When a neutral Pt vacancy (14-fold site) in Pt3NiAl4 (space group P4/mmm) (32-atom cell, from the pure elements) is calculated with vdW-DF2 (remark: doubtful: it includes the strain energy of another functional's geometry), the formation energy is 0.2 eV.